{"formula": "Ag₄NiTe₄", "sg": "P1̄, no. 2", "xc": "r2SCAN+rVV10", "density [g/cm³]": 8.12, "energy above competing phases [meV/atom]": 48, "cohesive energy [eV/atom]": 3.16, "states at Fermi level [per eV per atom]": 0.20}
{"formula": "Mn₂Ge", "sg": "Fm3̄m, no. 225", "xc": "r2SCAN", "density [g/cm³]": 5.70, "energy above competing phases [meV/atom]": 37, "cohesive energy [eV/atom]": 3.59}